DFT results

When monoclinic disilver carbonate (+3% biaxial strain in the (100) plane) is calculated with DFT-PBEsol, the energy relative to the unstrained cell is 7.541 meV/atom and the mean in-plane stress, positive in tension is 3.153 GPa.
We ran SevenNet-0+D3(BJ) (machine-learned potential) on LuAgZnP2 [P3m1] (-1% uniaxial strain along [0001]) and found that its energy relative to the unstrained cell is 0.521 meV/atom and its uniaxial stress, positive in tension is -0.901 GPa.
When Na$_{5}$NiSO$_{2}$ [P4/mmm] (+1% biaxial strain in the (100) plane) is calculated with MACE-MPA-0 (machine-learned potential), the energy relative to the unstrained cell is 0.956 meV/atom and the mean in-plane stress, positive in tension is 0.749 GPa.
When hexagonal α-dialuminum trisulfide (-1% biaxial strain in the (0001) plane) is calculated with DFT-PBE, the energy relative to the unstrained cell is 0.817 meV/atom and the mean in-plane stress, positive in tension is -0.614 GPa.
We ran PET-OMAD-S (machine-learned potential) on MgCd5S3Se3 [P3m1] (-1.5% biaxial strain in the (0001) plane, other dimensions held) and found that its energy relative to the unstrained cell is 4.657 meV/atom and its mean in-plane stress, positive in tension is -1.968 GPa.
We ran DFT-PBE on PbGe2Se3 [P-3m1] (+1.6% biaxial strain in the (0001) plane) and found that its energy relative to the unstrained cell is 3.313 meV/atom and its mean in-plane stress, positive in tension is 1.358 GPa.
We ran PET-OMat-S (machine-learned potential) on MnFeCoNi [Pmm2] (+0.8% biaxial strain in the (001) plane) and found that its energy relative to the unstrained cell is 1.340 meV/atom and its mean in-plane stress, positive in tension is 2.555 GPa.
When CsCl-type cobalt monosilicide [Pm-3m] (+2.4% biaxial strain in the (111) plane) is calculated with PET-OMat-S (machine-learned potential), the energy relative to the unstrained cell is 11.68 meV/atom and the mean in-plane stress, positive in tension is 7.172 GPa.
We ran PET-OMat-S+D3(BJ) (machine-learned potential) on ordered MoS$_{1.5}$Te$_{0.5}$ [P3m1] (-0.75% uniaxial strain along [0001]) and found that its energy relative to the unstrained cell is 0.196 meV/atom and its uniaxial stress, positive in tension is -0.441 GPa.
When red copper oxide [Pn-3m] (-1% uniaxial strain along [110]) is calculated with rigid-ion Morse (force field), the energy relative to the unstrained cell is -0.449 meV/atom and the uniaxial stress, positive in tension is 0.985 GPa.
When KLaBi [I4/mmm] (+6.75% shear strain between [001] and [100]) is calculated with PET-OMAD-S (machine-learned potential), the energy relative to the unstrained cell is 4.358 meV/atom and the shear stress is 0.512 GPa.
We ran PET-OMAD-S (machine-learned potential) on Zr4WC5 [R-3m] (+2% biaxial strain in the (0001) plane, other dimensions held) and found that its energy relative to the unstrained cell is 16.76 meV/atom and its mean in-plane stress, positive in tension is 10.71 GPa.
We ran Stillinger-Weber (force field) on ordered CdS$_{0.6}$Se$_{0.4}$ [Cm] (+3% biaxial strain in the (001) plane, other dimensions held) and found that its energy relative to the unstrained cell is 19.27 meV/atom and its mean in-plane stress, positive in tension is 3.777 GPa.
We ran PET-OMat-S (machine-learned potential) on TiSiC$_{2}$ [Cm] (-0.8% biaxial strain in the (001) plane) and found that its energy relative to the unstrained cell is 1.501 meV/atom and its mean in-plane stress, positive in tension is -2.560 GPa.
When LiCoF$_{4}$ [P2$_{1}$/c] (-2% uniaxial strain along [100]) is calculated with MACE-MPA-0 (machine-learned potential) (remark: not the ground state), the energy relative to the unstrained cell is 0.806 meV/atom and the uniaxial stress, positive in tension is -1.133 GPa.
We ran PET-OMat-S (machine-learned potential) on CoNi$_{3}$ [R-3m] (-0.5% uniaxial strain along [0001]) and found that its energy relative to the unstrained cell is 0.278 meV/atom and its uniaxial stress, positive in tension is -1.677 GPa.
We ran DFT-PBEsol on Ge2Sb2SeTe4 [Cm] (+1.6% biaxial strain in the (001) plane, other dimensions held) and found that its energy relative to the unstrained cell is 4.607 meV/atom and its mean in-plane stress, positive in tension is 1.645 GPa.
We ran SevenNet-0 (machine-learned potential) on TaWMo$_{2}$P$_{4}$ [Cm] (+2% biaxial strain in the (100) plane) and found that its energy relative to the unstrained cell is 11.68 meV/atom and its mean in-plane stress, positive in tension is 5.960 GPa.
When Pb$_{2}$SnSSe$_{2}$ [Immm] (+1.5% uniaxial strain along [100]) is calculated with DFT-PBEsol, the energy relative to the unstrained cell is 1.083 meV/atom and the uniaxial stress, positive in tension is 0.852 GPa.
We ran PET-OMAD-S+D3(BJ) (machine-learned potential) on 1T-HfS2 [P-3m1] (+3% biaxial strain in the (0001) plane, other dimensions held) and found that its energy relative to the unstrained cell is 18.61 meV/atom and its mean in-plane stress, positive in tension is 4.700 GPa.
When ordered Sn$_{0.125}$Ge$_{0.125}$Si$_{0.75}$ [R3m] (+2.4% biaxial strain in the (0001) plane) is calculated with GFN1-xTB (tight binding), the energy relative to the unstrained cell is 12.42 meV/atom and the mean in-plane stress, positive in tension is 3.505 GPa.
We ran DFT-PBEsol on cubic BaCl2 [Fm-3m] (+0.5% uniaxial strain along [001]) and found that its energy relative to the unstrained cell is 0.057 meV/atom and its uniaxial stress, positive in tension is 0.223 GPa.
We ran PET-MAD-S 1.6 (machine-learned potential) on insoluble anhydrite (anhydrous calcium sulfate) (-4.5% biaxial strain in the (010) plane) and found that its energy relative to the unstrained cell is 27.96 meV/atom and its mean in-plane stress, positive in tension is -8.567 GPa.
When Ta2O5 [Cmmm] (+2.25% biaxial strain in the (001) plane) is calculated with DFT-r2SCAN, the energy relative to the unstrained cell is 24.63 meV/atom and the mean in-plane stress, positive in tension is 12.01 GPa.